Calculated properties

| crystal | space group | case | functional | calculated energy band gap [eV] |
|---|---|---|---|---|
| Ti4Si3Ge | Cmmm | - | LAK | 0.00 |
| MgZnNF | P-6m2 | under biaxial strain of -3% in the (0001) plane, other dimensions fixed | TPSS | 0.00 |